| formula | symmetry | functional | result |
|---|---|---|---|
| AlBi2Se4 | R-3m | HISS | calculated VBM–CBM gap 0.00 eV |
| niobium oxide dichloride | C2/m | r2SCAN+rVV10 | lattice constant a 12.89 Å; cell parameter along the b axis 3.830 Å; c 6.701 Å; density ρ 3.751 g/cm3; average nearest-neighbour interatomic distance 2.196 Å; lattice parameter β (conventional cell) 105.7 degrees |
| TaCo5Zn4 | P4/mmm | PBEsol+SOC | calculated VBM–CBM gap 0.00 eV |
| GeSi3O8 | P2/m | DFT (LDA) | m_h* (harmonic average over directions) 1.255 mₑ |